DFT results

At the GGA-PBE level, a (0 0 1)-oriented surface of orthorhombic LaScO3 (thickness t = 5.6 Å) shows an ionization potential (IP) of 5.32 eV.
At the HSE06@PBE level, a (11-20)-oriented surface of ordered Cd0.75Zn0.25Se in P3m1, No. 156 (thickness t = 4.2 Å) shows an ionization potential (IP) of 6.54 eV.
According to GGA-PBEsol, a sheet of Bi3Sb3Se3Te2S4 has an ionization potential (IP) of 5.57 eV.
According to r²SCAN, the (11-20) surface of Ga2AlSb3 in P3m1 (6.5 Å film) has an ionization potential (IP) of 4.84 eV.
According to GGA-PBEsol, a (10-10)-oriented surface of wurtzite GaP in P63mc, No. 186 (thickness t = 10.0 Å) has an ionization potential (IP) of 5.23 eV. In the lab, GaP (F-43m) shows an ionisation energy of 6.01 eV.
According to rev-vdW-DF2, the (010) surface of GeSnO4 in Cmmm (13.3 Å film) has an ionization potential (IP) of 7.63 eV.
At the r²SCAN level, Te_Ge^{0} in a sheet of GeSb2Te4 (28 atoms/cell) (remark: doubtful) shows an ionization potential (IP) of 4.50 eV.
At the HSE06@PBE level, a 2D sheet of HfZrO3Te in Pmm2, No. 25 (1 monolayer) (remark: doubtful) shows an ionization potential (IP) of 5.14 eV.
At the r²SCAN level, the (110) surface of zinc-blende GaN in F-43m (9.5 Å film) shows an ionization potential (IP) of 6.07 eV. When GaN (P63mc) is measured, the ionisation energy is 7.5 eV (p-type; sum of electron affinity and band gap).
At the HSE level, a (1 0 0)-oriented surface of ordered MgSn0.5Si0.5N2 in I-4, No. 82 (thickness t = 11.8 Å) shows an ionization potential (IP) of 5.71 eV.
According to GGA-PBEsol, a (1 0 0)-oriented surface of ordered Si0.5Ge0.5 in Pmma, No. 51 (H-terminated 9.8 Å slab) has an ionization potential (IP) of 4.50 eV.
According to GGA-PBEsol, a (0 1 0)-oriented surface of ordered Ge0.5Si0.5O2 in P21/c, No. 14 (thickness t = 6.5 Å) has an ionization potential (IP) of 8.53 eV.